Computed values

sodium gallium aluminum oxide Na₂GaAlO₄ (I4̄, tetragonal) by HSE06 → cell length a 5.070 angstrom, cell parameter along the c axis 7.853 angstrom, crystal density 3.400 g/cc, mean nearest-neighbour (NN) spacing 1.919 angstrom
Mg₂ScSn intermetallic (P4/mmm, tetragonal), +2.4% equibiaxial strain in (001) by r2SCAN → ε_⊥ (normal to the (001) plane) -1.239 %
titanium niobium carbide Ti₂NbC₂ (C2/c, monoclinic) by HSE06 (remark: doubtful: it includes the strain energy of another functional's geometry) → enthalpy of formation -0.83 eV per atom
Pd₅In₂Cu intermetallic (I4/mmm, tetragonal) by r²SCAN+SOC (remark: doubtful) → DOS near E_F (about ±0.2 eV) 0.363 states/eV per atom